First-principles data

PtZnNa2O4 (No. 10)
functional: phonons at Γ and the response to a field (r2SCAN)
DC dielectric constant specified in the AMSET settings: 9.8
effective polar optical phonon energy ħω_po: 50 meV

silicon(II) sulfide (SiS) (No. 63)
functional: DD-RSH-CAM
theoretical bandgap: 1.1 eV

MgBaTe2 (No. 62)
functional: r2SCAN+rVV10
net spin moment: 0.0 μB per atom

Mg2SrAs2 (No. 164)
functional: r2SCAN+rVV10
volume per atom: 25 Å^3/atom